Computed values

## gaseous NbCl5(PH3), name: pentachloro(phosphine)niobium
PBE0-D3(BJ)//ωB97X-D3(BJ) results
remark: not checked against measurements; DFT may falsely share the charge between the ion's pieces
adiabatic ionisation energy (cation relaxes to weakly associated fragments): 9.15 eV

## gaseous NbF4(CO), name: carbonyltetrafluoroniobium
ωB97M-V//ωB97X-D3(BJ) results
remark: not checked against measurements
IE_ad: 7.89 eV

## gaseous NBr3, name: nitrogen tribromide
B2GP-PLYP-D3(BJ)//ωB97X-D3(BJ) results
remark: not checked against measurements
IE_ad: 9.02 eV
vertical first electron affinity: 1.68 eV
EA_ad: 2.46 eV
VDE (anion): 3.43 eV

## gaseous MoBr4, name: molybdenum tetrabromide
ωB97M-V//ωB97X-D3(BJ) results
remark: not checked against measurements
IE_ad: 8.63 eV
vertical first electron affinity: 2.35 eV
EA_ad: 3.06 eV
VDE (anion): 3.64 eV

## gaseous GaO2, name: gallium dioxide
PBE0-D3(BJ)//ωB97X-D3(BJ) results
remark: not checked against measurements; a ground state's spin is unsure
IE_ad: 10.31 eV

## gaseous AsCl2(OEt), name: dichloro(ethoxy)arsine
ωB97M-V//ωB97X-D3(BJ) results
remark: not checked against measurements; the ion is at best metastable
IE_ad: 9.86 eV

## gaseous InH3(SMe2), name: (dimethyl sulfide)trihydridoindium
PBE0-D3(BJ)//ωB97X-D3(BJ) results
remark: not checked against measurements; DFT may falsely share the charge between the ion's pieces
adiabatic ionisation energy (cation relaxes to weakly associated fragments): 7.98 eV

## gaseous FeCl3, name: iron trichloride
ωB97M-V//ωB97X-D3(BJ) results
remark: not checked against measurements; a ground state's spin is unsure; spin-contaminated
IE_ad: 11.18 eV

## gaseous Co(CO)2(NCMe), name: (acetonitrile)dicarbonylcobalt
ωB97M-V//ωB97X-D3(BJ) results
remark: not checked against measurements
IE_ad: 5.45 eV

## gaseous GeHF2Cl, name: chlorodifluorogermane
PBE0-D3(BJ)//ωB97X-D3(BJ) results
remark: not checked against measurements
IE_ad: 11.96 eV
EA_ad: 1.06 eV
VDE (anion): 3.18 eV

## gaseous GeCl(PH3), name: chloro(phosphine)germanium
ωB97M-V//ωB97X-D3(BJ) results
remark: not checked against measurements
IE_ad: 6.55 eV

## gaseous BFCl2, name: dichlorofluoroborane
r2SCAN-D4//ωB97X-D3(BJ) results
IE_ad: 11.44 eV

## gaseous CoI2, name: cobalt diiodide
ωB97M-V//ωB97X-D3(BJ) results
remark: not checked against measurements; a ground state's spin is unsure
IE_ad: 9.69 eV

## gaseous Co(CO), name: carbonylcobalt
B2GP-PLYP-D3(BJ)//ωB97X-D3(BJ) results
remark: this method's mean absolute error is over its lab check's limit
IE_ad: 6.65 eV

## gaseous La(NH2), name: amidolanthanum
CCSD(T)//ωB97X-D3(BJ) results
remark: not checked against measurements
IE_ad: 5.46 eV
vertical first electron affinity: 0.44 eV
EA_ad: 0.49 eV
VDE (anion): 0.56 eV

## gaseous GeHCl, name: chlorogermylene
PBE0-D3(BJ)//ωB97X-D3(BJ) results
remark: not checked against measurements
IE_ad: 9.28 eV
vertical first electron affinity: 1.17 eV
EA_ad: 1.34 eV
VDE (anion): 1.46 eV

## gaseous Ti(NCO)(OMe)2, name: (isocyanato)dimethoxotitanium
ωB97M-V//ωB97X-D3(BJ) results
remark: not checked against measurements
IE_ad: 7.37 eV

## gaseous Co(CO)(NO), name: carbonyl(nitrosyl)cobalt
B2GP-PLYP-D3(BJ)//ωB97X-D3(BJ) results
remark: not checked against measurements
IE_ad: 7.19 eV
vertical first electron affinity: 0.76 eV
EA_ad: 1.33 eV

## gaseous MoCp(CO)2, name: dicarbonyl(cyclopentadienyl)molybdenum
B2GP-PLYP-D3(BJ)//ωB97X-D3(BJ) results
remark: this method's mean absolute error is over its lab check's limit; a ground state's spin is unsure
IE_ad: 7.04 eV

## gaseous tBuBr, name: tert-butyl bromide
PBE0-D3(BJ)//ωB97X-D3(BJ) results
remark: not checked against measurements
adiabatic ionisation energy (cation relaxes to weakly associated fragments): 9.43 eV
AEA (anion consists of loosely bound fragments): 0.70 eV
vertical electron detachment energy of the weakly bound anionic fragment complex: 2.91 eV

## gaseous Ti(iPr)Cl2, name: dichloro(isopropyl)titanium
ωB97M-V//ωB97X-D3(BJ) results
remark: not checked against measurements
IE_ad: 7.54 eV

## gaseous MnF3, name: manganese trifluoride
CCSD(T)//ωB97X-D3(BJ) results
remark: not checked against measurements; a large triples correction
IE_ad: 11.85 eV

## gaseous TiF3(OH2), name: aquatrifluorotitanium
ωB97M-V//ωB97X-D3(BJ) results
remark: not checked against measurements
IE_ad: 7.62 eV

## gaseous ZnEt(NH3), name: ammine(ethyl)zinc
ωB97M-V//ωB97X-D3(BJ) results
remark: not checked against measurements
IE_ad: 4.91 eV